Simulation summary

[HSE12] CaAuInGa in C2/m: D(E) averaged from about 0.2 eV below to about 0.2 eV above EF = 0.228 states/eV per atom
[LDA] Pt5ZnSe in P4/mmm: D(E) averaged from about 0.2 eV below to about 0.2 eV above EF = 0.455 states/eV per atom
[r2SCAN-L] ordered Ge0.8Sn0.2 in C2/m: D(E) averaged from about 0.2 eV below to about 0.2 eV above EF = 0.019 states/eV per atom
[HSE06] Ti4Cu in I4/m: D(E) averaged from about 0.2 eV below to about 0.2 eV above EF = 1.000 states/eV per atom
[LDA] Sc2Ru3Sn in P-3m1: D(E) averaged from about 0.2 eV below to about 0.2 eV above EF = 0.783 states/eV per atom
[LDA] SrIn4 in I4/mmm: D(E) averaged from about 0.2 eV below to about 0.2 eV above EF = 0.255 states/eV per atom
[r²SCAN] ScCu4Ga in Cmmm, on the lattice of YCu4Ga: D(E) averaged from about 0.2 eV below to about 0.2 eV above EF = 0.502 states/eV per atom, direction-averaged ωp = 6.004 eV, product of resistivity and electron mean free path, averaged over directions = 9.261 10⁻¹⁶ Ω m²
[HSE06] ordered ScAl0.25Ga0.75 in Cm: D(E) averaged from about 0.2 eV below to about 0.2 eV above EF = 0.678 states/eV per atom